DFT results

EtSH adsorbed on β-Si3N4(0001) with 6.0 F and 6.0 NH per nm², coverage 0.67 per nm², intact | HSE06-D3//r2SCAN+rVV10 (remark: not checked against measurements) | electronic adsorption energy ΔE_ads, exothermic negative: -0.50 eV
O3(ads) on a-InGaZnO4, OH site density 6.9 /nm², coverage 0.86 per nm², intact | ωB97M-V//r2SCAN+rVV10 (remark: not checked against measurements; one small patch, and a learned potential made the glass; the surface is metastable, as it has a lower form; a bond of the surface opens) | electronic adsorption energy ΔE_ads, exothermic negative: -1.00 eV
F-substituted α-cristobalite SiO2(101) (4.9 F/nm² before substitution, 0.6 O/nm² removed, 2 F added per O removed), reaction O(surface) + F2(g) → 2 F(surface) + 1/2 O2(g), 1.63 nm² cell | r2SCAN+rVV10 (remark: not checked against measurements) | mean differential reaction energy over the range from zero to this coverage: -3.97 eV
cubic nickel monoaluminide in No. 221, Ni-site Li (Li_Ni), rich limits set by the pure elements or spontaneous vacancies, ignoring other compounds | PBEsol on r2SCAN geometries (remark: not checked against measurements) | Li impurity formation energy in the Ni-rich limit, referenced to bulk Li: 0.95 eV | Li impurity formation energy in the Al-rich limit, referenced to bulk Li: -0.17 eV
cubic silicon in No. 227, V_Si at the interstitial-type Frank partial, Burgers vector 1/3⟨111⟩, line along ⟨110⟩, fault plane (111), core structure: 5/7 ring, with every atom fourfold, one defect per 15.4 Å of line | r2SCAN meta-GGA | relaxation volume in the bulk, charge state 0: -21.2 Å³
amorphous Al2O3 with 7.2 OH per nm², WCl5 adsorbed on a full inhibitor layer of acetic acid (bound by AcOH + OH* → C2H3O2* + H2O; 5.4 per nm²), less one molecule per cell,, 1.11 nm² cell | HSE06-D3(BJ)//r2SCAN+rVV10 (remark: not checked against measurements; one patch of a glass that a learned potential made; the reference layer relaxed to a lower form; the slab has a lower form) | adsorption energy for molecular (undissociated) adsorption, negative if favorable: -1.74 eV
amorphous HfO2 with a surface OH density of 6.7 nm⁻², Hf atom (in C8H25HfN4; bonded to 4 N, and to 2 O of the surface) of reacted Hf(NMe2)4 (turned into C8H25HfN4 (with H from the slab, on Hf and O)), coverage 0.84 per nm² | HSE06 ΔSCF on r2SCAN+rVV10 geometries (remark: not checked against measurements; one small patch, and a learned potential made the glass; other products may be lower; less sure for a transition metal in a compound) | BE(Hf 4f7/2) − BE(Hf 4f7/2, Hf bonded to 4 N in gaseous Hf(NMe2)4): 0.41 eV
reaction MoCp(CO)2(NO)* → MoCp(CO)(NO)* + CO* on Mo(111) | rev-vdW-DF2 (remark: this method puts whole depositions too far uphill) | reaction energy at infinite separation of the adsorbed species: -0.30 eV